* tetragonal GaTi$_3$N$_3$(001) surface (P4/nmm): r²SCAN workfunction 3.9 eV
* tetragonal NbIrPt$_6$B(102) surface (P4/mcc): r2SCAN+rVV10 workfunction 5.4 eV
* tetragonal TaGa$_2$Al(111) surface (P4/mmm): r²SCAN workfunction 4.3 eV
* orthorhombic Nb$_4$Al(010) surface (Fmmm): r²SCAN workfunction 4.4 eV
* Ba2ScIrO3 (Cmcm), (130) surface: r²SCAN workfunction 2.6 eV
* Ta4PtZn2 (Cmmm), (021) surface: r²SCAN workfunction 4.1 eV
* tetragonal La$_2$InGe$_2$(201) surface (P4/mbm): r²SCAN workfunction 3.4 eV
* tetragonal Cs$_2$AuH$_2$(110) surface (I4/mmm): r2SCAN+rVV10 workfunction 2.0 eV
* CaAl3 (R-3m), (01-15) surface: r²SCAN workfunction 3.4 eV
* hexagonal Nb$_5$Ge$_3$C(11$\bar{2}$2) surface (P6$_3$/mcm): r2SCAN+rVV10 workfunction 4.3 eV
* NaS3Sc2 (10-10) (P63/mmc, no. 194): r²SCAN workfunction 2.8 eV
* hexagonal Hf$_2$TiW$_3$(10$\bar{1}$0) surface (P6$_3$/mmc): r²SCAN workfunction 4.0 eV
* cubic YZrRh$_2$(331) surface (Fm$\bar{3}$m): r²SCAN workfunction 3.3 eV
* trigonal InZr$_3$S$_6$(0001) surface (P$\bar{3}$1m): r²SCAN workfunction 4.2 eV
* ZrGe2 (P6222), (11-21) surface: r²SCAN workfunction 3.9 eV
* Mg5RhPd5Pb (P4/nmm), (001) surface: r²SCAN workfunction 3.9 eV
* tetragonal KZr$_2$Nb$_2$Ge$_2$O(001) surface (P4/nmm): r²SCAN workfunction 1.5 eV
* cubic Y$_2$Ni$_2$O$_7$(211) surface (Fd$\bar{3}$m), non-spin-polarized: r²SCAN workfunction 5.2 eV
* orthorhombic TaAlSi(110) surface (Fdd2): r²SCAN workfunction 4.4 eV
* monoclinic Zr$_8$O$_2$N$_3$(221) surface (C2/m): r²SCAN workfunction 3.6 eV
* orthorhombic Sr$_3$Rh$_4$(010) surface (Immm): GGA-PBEsol workfunction 2.5 eV
* rhombohedral CaSiTe$_3$(10$\bar{1}$4) surface (R$\bar{3}$): r2SCAN+rVV10 workfunction 4.9 eV
* hexagonal Ni$_2$AlSi(10$\bar{1}$3) surface (P6$_3$/mmc), non-spin-polarized: r²SCAN workfunction 4.8 eV
* C15 HfW$_2$(311) surface (Fd$\bar{3}$m): GGA-PBEsol workfunction 4.1 eV